Calculated properties

1. dissociation of adsorbed IrO into adsorbed Ir and O on Ir(211): harmonic transition-state theory on RPBE//rev-vdW-DF2 (remark: the barrier may be too low, as DFT didn't follow the whole path) log10 of the forward rate constant in s⁻¹ (200 °C) -1.7, log10 of the forward rate constant in s⁻¹ (300 °C) 0.7, log10 of the forward rate constant in s⁻¹ (400 °C) 2.5, log10 of the backward rate constant in s⁻¹ (300 °C, per site at unit coverages) 3.3